The reaction SiCl4 → SiCl3* + Cl* on dried amorphous SiO2, with strained, exposed Si and 1.4 free OH per nm² (1.45 nm² cell, gas at 10 Pa) was studied in transition-state theory on r2SCAN+rVV10 (remark: this method missed its lab check on sticking probabilities; one patch of a glass that a learned potential made; the slab has a lower form; with estimated vibrations), where its common logarithm of the net per-site reaction rate in s⁻¹ at 150 °C, competition from other reactions ignored equals -6.2, its common logarithm of the net per-site reaction rate in s⁻¹ at 250 °C, competition from other reactions ignored equals -5.0, its common logarithm of the net per-site reaction rate in s⁻¹ at 350 °C, competition from other reactions ignored equals -4.2 and its common logarithm of the net per-site reaction rate in s⁻¹ at 450 °C, competition from other reactions ignored equals -3.6.